First-principles data

yttrium indium selenide (YInSe3) (R3m)
functional: rev-vdW-DF2
hole mass (harmonic mean over directions): 0.472 m_e

Na4H8InBO8Cl2 (P-4m2)
functional: DFT-PBEsol
remark: doubtful
hole mass (harmonic mean over directions): 6.402 m_e

Au4SiGeO6 (P1)
functional: DFT (r2SCAN)
remark: doubtful
hole mass (harmonic mean over directions): 1.687 m_e

Pt2S3Se (C2/m), sheet, 2 layers
functional: rev-vdW-DF2
hole mass (harmonic mean over directions): 0.835 m_e

K2Li3AgV2O8 (P-4)
functional: DFT (r2SCAN)
remark: doubtful
hole mass (harmonic mean over directions): 5.504 m_e

cesium gold phosphide (CsAu2P) (Cmcm)
functional: GAM
hole mass (harmonic mean over directions): 0.641 m_e

Zr2Pt2AlBi intermetallic (I-42d)
functional: DFT-PBEsol
remark: doubtful
hole mass (harmonic mean over directions): 1.300 m_e

Ge2HfTiO6 (R3m)
functional: DFT-PBEsol
hole mass (harmonic mean over directions): 1.442 m_e
shear modulus (Hill average): 45.58 GPa
Young's modulus (Hill average): 122.1 GPa
elastic constant C11: 248.8 GPa
elastic constant C12: 134.5 GPa

AlGa3Te10 (P1)
functional: TASK
hole mass (harmonic mean over directions): 0.368 m_e

BaBePH (P3m1)
functional: vdW-DF3-opt1
hole mass (harmonic mean over directions): 3.104 m_e

CsLiSeO4 (F-43m)
functional: DFT-PBEsol
remark: doubtful
hole mass (harmonic mean over directions): 2.733 m_e

MgTe (Fm-3m)
functional: DFT (r2SCAN)
hole mass (harmonic mean over directions): 0.336 m_e
shear modulus (Hill average): 34.00 GPa
Young's modulus (Hill average): 83.17 GPa
elastic constant C11: 94.94 GPa
elastic constant C12: 27.62 GPa
elastic constant C44: 34.23 GPa

lanthanum yttrium nickel oxide (La3YNi4O10) (Pm)
functional: DFT (r2SCAN)
remark: doubtful
hole mass (harmonic mean over directions): 6.658 m_e

gallium aluminum arsenide (GaAl2As3) (Pmn21)
functional: DFT-PBEsol
hole mass (harmonic mean over directions): 0.216 m_e
shear modulus (Hill average): 40.11 GPa
Young's modulus (Hill average): 101.5 GPa
Poisson's ratio (Hill average): 0.265
Vickers hardness (empirical estimate): 6.056 GPa

Mg2Zn3S3Te2 (R3m)
functional: MS1
hole mass (harmonic mean over directions): 0.313 m_e

Al3InPAsSb2 (Amm2)
functional: hybrid DFT (HSE06)
hole mass (harmonic mean over directions): 0.217 m_e
energy of mixing from Al4PAsSb2 and In4PAsSb2 in the Amm2 structure: 20.98 meV/atom

Rh2BiPS2 (P21)
functional: DFT (r2SCAN)
hole mass (harmonic mean over directions): 0.507 m_e
median energy of the optical transitions: 2.676 eV
energy of mixing from RhBiS and RhPS in the P213 structure: 106.7 meV/atom

SrBi2HfS6 (R3)
functional: DFT-PBEsol
hole mass (harmonic mean over directions): 0.595 m_e

β-silicon nitride (P63/m)
functional: DFT-PBEsol
hole mass (harmonic mean over directions): 1.004 m_e

potassium lithium tin telluride (K2Li2SnTe4) (Fmm2)
functional: DFT-PBEsol
hole mass (harmonic mean over directions): 0.625 m_e
shear modulus (Hill average): 10.81 GPa
Young's modulus (Hill average): 27.13 GPa
Poisson's ratio (Hill average): 0.255
longitudinal speed of sound in a polycrystal: 2.752 km/s

Mg3CdAsSe2I (P1)
functional: HLE17
remark: doubtful
hole mass (harmonic mean over directions): 1.071 m_e

Sn3S5Se (P31m)
functional: r2SCAN+D3(BJ)
hole mass (harmonic mean over directions): 1.371 m_e

Co4Se4BrCl3 (P1)
functional: rVV10
remark: doubtful: it relaxed to a cell whose proportions differ from the given one's by over 8%
hole mass (harmonic mean over directions): 1.827 m_e
shear modulus (Hill average): 20.66 GPa
Young's modulus (Hill average): 52.93 GPa
highest zone-centre vibration of the computed cell: 286.0 cm⁻¹
energy of mixing from CoSeBr and CoSeCl in the C2/m structure: 1.930 meV/atom
Poisson's ratio (Hill average): 0.281

cesium telluride (Cs2Te3) (Immm)
functional: DFT (LDA)
hole mass (harmonic mean over directions): 1.243 m_e